Computed values

KCuInGaTe4 (space group I-4) | PET-OMAD-S (machine-learned potential) | volume per atom 33 Å³ per atom